DFT-HSE06 run on Si2N2O (Cmc21), C incorporated on the N sublattice (C(N)), total magnetic moment 0 μB for q = +1 and 1 μB for q = 0 (remark: a lower electronic state was found; such energies were too low in their lab check) finished: vertical photoluminescence energy for electron capture at charge +1 = 5.70 eV, vertical optical ionization energy, hole to the valence band, initial charge state +1 = 0.90 eV
DFT-HSE06 run on galena (PbS) (Fm-3m), Bi incorporated on the Pb sublattice (Bi(Pb)) finished: r_min(Bi–S), charge state q = +1 = 2.82 angstrom, displacement of Bi from the lattice site in charge state +1 = 0.01 angstrom
r2SCAN+rVV10 run on a-TiSi2O6, one triplet O2 molecule, at one cell's bottleneck, in a ring of 1 Ti, 7 Si and 8 O atoms, centred 1.69 Å from the nearest atom of the undisturbed glass, closest contact O to O 2.51 Å, at the transition state (remark: a learned potential made the glass; the search can miss sites where the gas takes an electron or reacts) finished: atoms-in-molecules (AIM) net molecular charge = -0.05 e, fraction of the gas-phase spin moment remaining localized on the molecule = 0.98, guest molecule bond length = 1.226 angstrom, displacement of the most displaced atom of the amorphous host = 1.02 angstrom, glass strain energy = 0.28 eV
DFT-PBEsol run on boundary diffusion of the substitutional-Si/Rh-site-vacancy pair along the Σ3 (111) symmetric tilt boundary with [1-10] tilt axis in CsCl-type RhAl (remark: not checked against measurements) finished: segregation energy relative to the same defect in bulk RhAl (negative = favourable) = -2.83 eV
DFT-r2SCAN run on diamond (C), Al-vacancy complex (Al(C)–Vac(C)), total magnetic moment 2 μB for q = -1 and 1 μB for q = -2 (remark: such energies were too low in their lab check) finished: vertical photoionisation energy for electron release from charge state -2 = 1.98 eV, E_em for hole capture at q = -2 (vertical, if radiative) = 2.38 eV
r2SCAN ΔSCF on r2SCAN+rVV10 geometries run on Ru(0001), with a quarter layer of O in hcp hollows (2×2), surface O atom (bonded to Ru, and to W of the adsorbate; 0.9 Å above the adsorbate-free surface's top heavy atom) beside the adsorbed product of the step WF6 → WF5* + F*, coverage 0.99 per nm² (remark: its lab check passed, but had no case like this; the product may have lower forms) finished: O 1s core-level binding energy (CLBE, Fermi-level reference, aligned to one measured peak) = 530.77 eV
r2SCAN-D4//ωB97X-D3(BJ) run on gas-phase ion-pair formation e⁻ + Si(NMe2)2 → Si(NMe2)⁻ + NMe2⁺ (rearranged) + e⁻ (remark: not checked against measurements; a ground state's spin is unsure) finished: thermodynamic threshold (T = 0 K) = 8.96 eV
DFT-r2SCAN run on amorphous ternary oxide containing gallium and zinc in a mole ratio of 2 to 1, Ga atom (bonded to 4 O; 2.65 Å from the defect) at interstitial H (charge -1; as H on metal; nearest metals Ga at 1.5 Å, Zn at 2.2 Å, Ga at 2.7 Å, Ga at 3.2 Å and Zn at 3.7 Å) (remark: not checked against measurements; a learned potential made the glass; usually not the lowest form at this charge; without the cell's charged background, about 0.2 eV higher per unit of positive charge; with the core hole its sign may differ) finished: initial-state Ga 1s core-level binding energy shift relative to the Ga average in the defect-free film = -0.35 eV, initial-state chemical shift of the Ga 1s XPS binding energy from the same atom's defect-free value = -0.26 eV
DD-r2SCAN run on hafnium zirconium oxide (HfZrO4) (Pc), oxygen–zirconium divacancy (Vac(O)–Vac(Zr)), O position, neighbour shell 1 Hf + 2 Zr averaging 2.11 Å, spin moment 1 μB at q = -1, 0 μB at q = -2 (remark: one charge is never the lowest (negative U); such values missed their lab check) finished: vertical photoluminescence energy for electron capture at charge -1 = 2.99 eV, vertical photoionisation energy for electron release from charge state -2 = 5.89 eV
PBEsol ΔSCF on r2SCAN+rVV10 geometries run on uncovered (0001) face of cobalt, Ti atom (in Cl2Ti; bonded to 2 Cl, and to 4 Co of the surface) of the adsorbed product of the step TiCl3* → TiCl2* + Cl* (earlier: TiCl4 dissociates at its bond to Cl), coverage 1.19 × 10¹⁴ cm⁻² (remark: not checked against measurements; the product may have lower forms; about the mean of a spin-split line; less sure for a transition metal in a compound) finished: Ti 2p3/2 BE shift from Ti with 4 bonded Cl neighbors in TiCl4 vapor (WF of the adsorbate-free surface added) = -5.20 eV
RPBE//r2SCAN+rVV10 run on amorphous Si3N4 with 4.3 NH2 and 4.3 NH per nm², etch step (*N)3SiF + HF(g) + HF(g) → (*N)2SiF2 + *NH + HF(g) (HF breaking the Si-N back bond, with a second HF as the proton's relay), at the Si that starts bonded to F at 1.61, N at 1.74, N at 1.74 and N at 1.75 Å, whose 1.74 Å bond breaks, 1.16 nm² cell (remark: not checked against measurements; a proton is already shared or passed in the adsorbed state; one patch of a glass that a learned potential made; one site of one small amorphous model; the surface is metastable, as it has a lower form) finished: total adsorption energy of the two co-adsorbed reactants (negative for exothermic adsorption) = -1.01 eV
r2SCAN ΔSCF on r2SCAN+rVV10 geometries run on clean (100) surface of TiN, C atom (in C6H14N; bonded to H, N and 2 C; one of 2 alike) of the adsorbed product of the step SiH3* → SiH2* + H* (earlier: SiH3(NiPr2) dissociates at its bond to NiPr2), coverage 0.86 × 10¹⁴ cm⁻² (remark: not checked against measurements; the product may have lower forms; the hole is probably overscreened in this small cell) finished: core-level C 1s binding-energy shift (relative to C bonded to H, N and 2 C in gaseous SiH3(NiPr2), after adding the adsorbate-free surface's work function) = -2.36 eV, final-state (screening) part of the C 1s shift (relative to C bonded to H, N and 2 C in gaseous SiH3(NiPr2), after adding the adsorbate-free surface's work function) = -1.79 eV
DFT-r2SCAN run on hexagonal La2O3 (P-3m1), N-Zr pair (N(O)–Zr(La)), charge state 0, at the O site coordinated by 4 La at 2.37–2.45 Å finished: mean Bader charge on 3 O atoms at 2.2 Å from the defect centre = -1.37 e, mean Bader charge on 3 La atoms at 2.8 Å from the defect centre = 2.05 e, mean Bader charge on 6 O atoms at 3.9 Å from the defect centre = -1.43 e, net Bader charge of one oxygen atom located 4.0 Å from the centre of the defect = -1.37 e, mean Bader charge on 2 La atoms at 4.2 Å from the defect centre = 2.10 e, net Bader charge of one lanthanum atom located 4.6 Å from the centre of the defect = 2.08 e
binary-encounter-Bethe (BEB) theory on G0W0 levels//ωB97X-D3(BJ) run on gaseous Ga(NHMe), name: (methylamido)gallium (remark: not checked against measurements) finished: total electron impact ionisation cross-section at 70 eV = 9.37 Å², total electron impact ionisation cross-section at 100 eV = 9.09 Å², total electron impact ionisation cross-section at 200 eV = 7.36 Å², total electron impact ionisation cross-section at 500 eV = 4.53 Å², total electron impact ionisation cross-section at 1000 eV = 2.85 Å²
CCSD(T)//ωB97X-D3(BJ) run on gas-phase electron-impact dissociative ionization e + FeCl(CO)3 → FeCl(CO)2⁺ + CO + 2e (remark: not checked against measurements; a large triples correction; a ground state's spin is unsure) finished: thermodynamic threshold (T = 0 K) = 8.67 eV
RPBE on r2SCAN geometries run on TiC (Fm-3m), Sn migration by the vacancy mechanism, on C's site, paired with a vacancy of C (remark: not checked against measurements) finished: vacancy–solute binding energy, positive for attraction = 0.09 eV
RPBE on r2SCAN geometries run on Ni3Si (Pm-3m), Ge on Ni's site (remark: not checked against measurements) finished: solution energy of Ge relative to bulk Ge and bulk Ni = 0.67 eV
CCSD(T)//ωB97X-D3(BJ) run on gas-phase dissociation SnCl3(OEt) → SnCl2(OEt) + Cl (remark: not checked against measurements) finished: 0 K bond dissociation energy = 3.63 eV
HSE06 on r2SCAN geometries run on amorphous ternary oxide containing gallium and zinc in a mole ratio of 1 to 1, Ga atom (bonded to 4 O; 3.79 Å from the defect) at an O vacancy holding two H (charge 0; as two H on metals; the missing O was bonded to 2 Ga and 1 Zn; nearest metals Ga at 1.8 Å, Ga at 2.1 Å, Zn at 2.1 Å, Ga at 3.5 Å and Zn at 3.7 Å) (remark: such values missed their lab check; a learned potential made the glass) finished: ⁷¹Ga quadrupolar coupling constant C_Q = 22.0 MHz
r2SCAN + T-matrix and Boltzmann transport run on zinc indium gallium oxide (ZnInGaO4) (R3m), Er incorporated on the Ga sublattice (Er(Ga)), chemically ordered cell with 1 × 10²⁰ neutral defects per cm³, at 300 K within the relaxation time approximation (remark: this method missed its lab check; the real, disordered material conducts heat much less well) finished: Λ_ph at 50% cumulative κ_ph = 200 nm
r2SCAN+rVV10 run on Sr and Ge co-doped wurtzite GaN (12.5% and 12.5% of cation sites, respectively), σ = 0, Ga36Sr6Ge6N48 SQS (one configuration), homogeneous P reversal, wurtzite → h-BN-like → inverted wurtzite (remark: not checked against measurements) finished: energy barrier for polarization reversal = 432.9 meV per formula unit, energy of the switched state relative to the initial state, with the dopant sites unchanged = -6.6 meV per formula unit, ferroelectric polarization P_s along c, half of the total reversal 2P_s = 126.2 μC/cm²
TASK run on defect complex of an oxygen vacancy and an added nitrogen atom near the a-SiO2/a-InGaZnO4 heterointerface, 2.2 Å into the a-InGaZnO4 from interface 1 (remark: one site in one model; shallow levels aren't counted; the passivant doesn't stay bonded at the defect; a nearby site is lower; a lower state of another sort isn't counted; includes a wider rearrangement of the stack; a more oxidized form may be more stable) finished: stable charge state q at E_F = E_V (amorphous InGaZnO4) = 5 e
r2SCAN+rVV10 run on slab model of the monoclinic ZrO2 (-111) surface (P21/c, free-standing, 6 cation layers), bare, doped with 2 N for O and 1 O vacancy per 44 Å² cell, dopants in the middle layers (remark: not checked against measurements) finished: average bond-vector distortion on doping, cation layer 1 from the surface, two-face average = 0.05 angstrom, average bond-vector distortion on doping, cation layer 2 from the surface, two-face average = 0.09 angstrom, average bond-vector distortion on doping, cation layer 3 from the surface, two-face average = 0.23 angstrom
RPBE//rev-vdW-DF2 run on SiH3N(CH3)2 adsorbed on Si-terminated C54-TiSi2(111) precovered with 3.9 (Cp) per nm², simulation cell of 1.82 nm² in the surface plane (remark: the same calculation in rev-vdW-DF2 missed its lab check on clean surfaces; it may split as it lands; the layer has a lower arrangement that the search missed) finished: adsorption energy, with more negative values meaning stronger binding = 0.20 eV